Simulation summary

tetragonal rutile SnO₂, indium atom occupying a tin lattice site adjacent to an antimony atom occupying a tin lattice site (InSn–SbSn), charge +1, spin 1/2, about Cs symmetry, nucleus: Sn with 6 O at 1.99 to 2.15 Å, 2.15 Å from the atom with the most spin / r2SCAN on HSE06 geometries (remark: the isotropic part lacks core polarization) / isotropic ¹¹⁹Sn hyperfine coupling constant A_iso 130 MHz / A_dip(¹¹⁹Sn) (A∥ = A_iso + 2A_dip) 4.10 MHz